First-principles data

[r2SCAN+rVV10] clean RuAl(110) surface after uptake of 16.0 S atoms/nm², 1.00 nm² cell (remark: a rebuilt layer, which a real surface needn't reach; from a provisional projection; r2SCAN+rVV10's magnetism here may be an artefact): ⟨ICOHP⟩ of intact Al–Ru back bonds, before modification, surface Al sites taking up 1 added S = -1.80 eV, mean ICOHP of the intact Al–Ru back bonds after modification, for surface Al bonded to 1 added S = -1.79 eV